[r²SCAN ΔSCF] In-Ga-Zn oxide (amorphous, 4:1:1 metal atomic ratio), In atom (with a share of the trapped electrons; neighbours O at 2.15, 2.16, 2.21, 2.21 and 2.32 Å; nearest metal In at 2.96 Å; 2.12 Å from the defect) at an O vacancy (charge 0; the missing O was bonded to 4 In; nearest metals In at 1.8 Å, In at 2.1 Å, In at 2.2 Å, In at 2.8 Å and In at 3.5 Å) (remark: not checked against measurements; a learned potential made the glass; includes a lasting rearrangement of the glass): In 3d core-level binding energy shift relative to the In average in the defect-free film = -0.24 eV
[RPBE//r²SCAN+rVV10] otherwise H-terminated 3C-SiC(001)-(2×1) surface, reaction N2(g) → N2* (addition to dangling bonds; one N atom bonds to each site) at the two atoms of one dimer (bare Si and bare Si), 1.52 nm² cell (remark: r2SCAN+rVV10 missed its lab check on barriers; no saddle was found): activation barrier from the adsorbed state = 0.71 eV, energetic span δE, max(Ej − Ei) with state j after state i = 0.90 eV
[rev-vdW-DF2] SiHCl3 adsorbed on the PF3-precovered Si-terminated Mo3Si(110) surface (3.7 PF3/nm²), 1.35 nm² cell (remark: this method missed its lab check on clean surfaces): chemisorption or physisorption energy (negative if bound) = -0.55 eV
[r²SCAN+rVV10] Pca2₁ Hf0.5Zr0.5O2 with 6.25% Tm on cation sites, compensated by vacancies on 1.56% of O sites, stress-free, one quasi-random Hf15Zr15Tm2O63 cell, uniform polarization reversal with the polar and spacer layers swapping roles: mean anion travel with respect to the cation sublattice = 0.538 angstrom, average dynamical charge per anion along the switching path = -1.96 e
[PW6B95-D3(BJ)//ωB97X-D3(BJ)] complex of Ir(CH3)F5 with In(CH3)2F formed when IrF6 and In(CH3)3 exchange ligands in the gas phase, quartet (remark: not checked against measurements; strong spin-orbit coupling is left out): enthalpy minus the summed enthalpies of the isolated reactants, all at 298 K = -326.4 kJ mol⁻¹
[r²SCAN+rVV10] initially bare cubic TaN(100), after replacing 2.6 N per nm² by 3 F each, removal of one surface atom as NF3(g), 0.77 nm² cell (remark: not checked against measurements; an upper bound; r2SCAN+rVV10's magnetism here may be an artefact; the starting surface has a lower form): ΔE_removal at the most favorable site found, with any ligands drawn from the surface = 14.47 eV
[r²SCAN+rVV10] W/Mg(0001) (single adatom, B step, triangular microfacet) (remark: the adatom is metastable, as it's lower once it enters or rearranges the surface; functionals disagree on its spin): d(Mg)_min at the bottom of the step = 2.75 angstrom, absolute Hirshfeld spin magnetic moment at the base of the step = 3.70 μ_B
[rev-vdW-DF2] gas–solid reaction WO2Cl2(g) + H2(g) -> W(s) + O2(g) + 2 HCl(g) (remark: this method missed its lab check, putting depositions too far uphill): ΔE_elec of reaction = 5.63 eV, reaction free energy at 200 °C with each gas at 1 bar = 4.98 eV, reaction free energy at 300 °C with each gas at 1 bar = 4.85 eV, reaction free energy at 400 °C with each gas at 1 bar = 4.72 eV
[rev-vdW-DF2] the reaction ZrCpCl3* → Zr(cyclo[CCHCHCHCH])Cl3* + H* on Si-terminated ZrSi2(021) (axes c < a < b) (remark: the barrier may be too low, as DFT didn't follow the whole path): C-H bond length in the transition state (breaking bond) = 1.58 angstrom, magnitude of the TS imaginary frequency with the slab atoms held fixed = 490 cm-1, total net Bader charge of the adsorbed species in the TS geometry = -0.97 e, zero-point energy contribution to the forward activation barrier = -0.18 eV
[rev-vdW-DF2] bare RuAl(110), ordered monolayer of C6H6O (R-OH → RO* + ½ H2, R = phenyl), 3.99 molecules per nm², 2 per cell (remark: this kind of calculation missed its lab check; r2SCAN+rVV10's magnetism here may be an artefact): film thickness from the topmost atom of the uncoated substrate to the topmost atom of the monolayer, ignoring hydrogen = 4.4 angstrom
[r²SCAN on HSE06 geometries] OZn, pair made of substitutional Mg on the Zn site and substitutional Ag on the Zn site, charge 0, spin 1/2, about C1 symmetry, nucleus: O with 4 Zn at 1.98 to 2.00 Å, 3.05 Å from the atom with the most spin: ¹⁷O NQCC = 0.61 MHz, net spin within the atom's Voronoi cell = 0.013 electrons
[RPBE] Ru [P63/mmc], ordered alloy with tantalum at a site fraction x = 1/16 on the ruthenium sublattice, neutral Ru15Ta cell of symmetry P-6m2, in tension along [0001], other stresses relaxed: true axial stress σt under 11.2% tensile strain = 35.8 GPa, true axial stress σt under 12.5% tensile strain = 35.1 GPa, true axial stress σt under 15% tensile strain = 34.3 GPa
[transition-state theory on HSE06-D3(BJ)//r²SCAN+rVV10] β-Si3N4(0001) with surface Si-H and NH densities of 6.0 and 6.0 nm⁻², etch step (*N)2(*NH)SiH + HF(g) + NH3(g) → (*N)(*NH)SiHF + *NH + NH3(g) (HF breaking the Si-N back bond (to *N), with NH3 as the proton's relay), 1.50 nm² cell (remark: r2SCAN+rVV10 missed its lab check on barriers): log10 of the rate constant in s⁻¹ for passage from the adsorbed state through the TS at 25 °C = -8.2, log10 of the rate constant in s⁻¹ for passage from the adsorbed state through the TS at 250 °C = 0.0, log10 of the rate constant in s⁻¹ for passage from the adsorbed state through the TS at 600 °C = 4.3
[DD-PBE0 on r²SCAN geometries] Pt atom dissolved interstitially in amorphous Si3N4, charge +2, Fermi level at mid-gap, mean over cells' lowest sites (remark: not checked against measurements; a learned potential made the glass; the guest binds to a flaw of the glass in some cells): incorporation energy relative to an isolated Pt atom = -2.02 eV
[ωB97M-V//ωB97X-D3(BJ)] protolytic cleavage of a ligand from RuF5 by (CH3)3CNH2 yielding Ru((CH3)3CNH)F4 and HF in the gas phase: κ_Eckart at the highest TS (100 °C, quartet path) = 1, κ_Eckart at the highest TS (200 °C, quartet path) = 1, κ_Eckart at the highest TS (300 °C, quartet path) = 1, κ_Eckart at the highest TS (400 °C, quartet path) = 1
[harmonic transition-state theory on RPBE//rev-vdW-DF2] loss of one H atom from adsorbed CH3CH2OH to the Mo(110) surface, leaving CH3CH2O* and H*, at a chlorine precoverage of 8.9 atoms per nm², 1.12 nm² cell (remark: the reactant is unbound in this method, so this means little): log10(k1/s⁻¹), forward step, T = 200 °C = -6.0, log10(k1/s⁻¹), forward step, T = 300 °C = -3.1, log10(k1/s⁻¹), forward step, T = 400 °C = -1.1